Crystal  Symmetry  Case  Functional  Remark  Substitutional energy [eV]
Mg₄RhAu₂Ag  R3̄m, rhombohedral  Cd-for-Mg substitution (Cd_Mg) (next to 3 Ag, 4 Au, 6 Mg and 1 Rh), 1-in-16 replacement  r2SCAN+SOC  doubtful: it includes the strain energy of another functional's geometry  0.60
palmierite-type Ba₃Nb₂O₈  -  Si-for-O substitution (Si_O) (2-fold site), 1-in-32 replacement  r2SCAN  -  8.16
MgAg₂GeO₄  I4̄, tetragonal  Ga-for-Mg substitution (Ga_Mg), 1-in-4 replacement  PBEsol  -  1.69
Zr₅Te₄  I4/m, tetragonal  vanadium-for-Zr substitution (12-fold site), 1-in-15 replacement  r2SCAN+D3(BJ)-ATM+SOC  doubtful: it includes the strain energy of another functional's geometry  1.16
PdNiGa  P4/nmm, tetragonal  Fe-for-Pd substitution (Fe_Pd), 1-in-8 replacement  SCAN+rVV10  doubtful: it includes the strain energy of another functional's geometry  1.09
CsIF₆  R3̄, rhombohedral  O-for-F substitution (O_F), 1-in-18 replacement  LDA  doubtful: it includes the strain energy of another functional's geometry  3.24
In₃Al₃P₅Sb  Pm, monoclinic  Fe-for-Al substitution (Fe_Al) (site 3 of 3), 1-in-6 replacement  LDA  doubtful: it includes the strain energy of another functional's geometry  2.44
SrZrCu₁₀  Pmmm, orthorhombic  Zn-for-Cu substitution (Zn_Cu) (site 2 of 5), 1-in-20 replacement  r2SCAN+SOC  -  -0.30